First-principles data

a Si dangling bond (backed by two Si and one Ge) with added F near the interface of HfO2/SiO2 on Si0.5Ge0.5(001) strained to Si, 0.6 Å into the Si0.5Ge0.5 from interface 4, the lower (001) face of Si0.5Ge0.5 against SiO2
functional: DFT (r2SCAN)
remark: one site in one model; the site was built around H, so may be tight; a lower structure may be missing; not checked against measurements
energy gained by binding F, relative to interstitial F 6.6 Å into Si0.5Ge0.5, for E_F at the Si0.5Ge0.5 valence-band edge: 2.61 eV
fluorine binding energy (> 0 if bound) relative to the interstitial 6.6 Å within Si0.5Ge0.5, E_F at mid-gap of Si0.5Ge0.5: 2.50 eV
F trapping energy relative to the F interstitial 6.6 Å into Si0.5Ge0.5 (positive = bound), E_F = E_C of Si0.5Ge0.5: 2.08 eV